We ran DFT-HSE06 on CuAgIn₂Te₄ in Pm (remark: doubtful: it includes the strain energy of another functional's geometry) and found that its alloy formation enthalpy from the R3m parent compounds CuInTe₂ and AgInTe₂ is 1.032 meV atom⁻¹.